When monoclinic GeN2O8Sr in C2/m, #12 is calculated with MACE-MPA-0 (machine-learned potential), the lowest Γ-point phonon frequency excluding acoustic modes (imaginary reported as negative) is -313.1 cm⁻¹.
We ran PET-OMat-S (machine-learned potential) on rhombohedral CdPb4S2Se3 in R-3m, #166 and found that its lowest Γ-point phonon frequency excluding acoustic modes (imaginary reported as negative) is 30.65 cm⁻¹.
When orthorhombic Au2In2NiPd3 in Amm2, #38 is calculated with MACE-MPA-0 (machine-learned potential), the lowest Γ-point phonon frequency excluding acoustic modes (imaginary reported as negative) is 45.07 cm⁻¹.
We ran GGA-PBEsol on hexagonal AgSnSr in P-62m, #189 and found that its lowest Γ-point phonon frequency excluding acoustic modes (imaginary reported as negative) is 62.53 cm⁻¹.
When tetragonal Se4TiZn2 in I-42m, #121 is calculated with GGA-PBEsol, the lowest Γ-point phonon frequency excluding acoustic modes (imaginary reported as negative) is 59.64 cm⁻¹.
When BaYFeNiO5 in P4mm is calculated with PET-OMat-S (machine-learned potential), the lowest Γ-point phonon frequency excluding acoustic modes (imaginary reported as negative) is 94.57 cm⁻¹.
We ran PET-OMAD-S+D3(BJ) (machine-learned potential) on triclinic C10H4N2S2 in P-1, #2 (under 2 GPa pressure) and found that its lowest Γ-point phonon frequency excluding acoustic modes (imaginary reported as negative) is 74.63 cm⁻¹.
When orthorhombic Al2As3In2Sb in Fmm2, #42 is calculated with SevenNet-0 (machine-learned potential), the lowest Γ-point phonon frequency excluding acoustic modes (imaginary reported as negative) is 64.76 cm⁻¹.